According to HSE06-D3(BJ)//r2SCAN+rVV10, the etch step (*O)2SiF2 + Cl(g) → (*O)SiClF2 + *O• (Cl• breaking the Si-O back bond, from the Si side) on (0001) surface of α-quartz SiO$_2$ with 9.7 F per nm² (surface unit cell of 1.44 nm²) (remark: this method missed its lab check on barriers; semilocal DFT tends to lower or remove radicals' barriers) has an activation barrier (from the adsorbed state) of 1.65 eV, a reverse barrier of 0.32 eV and an overall barrier (largest rise from any state to a later one) of 1.65 eV.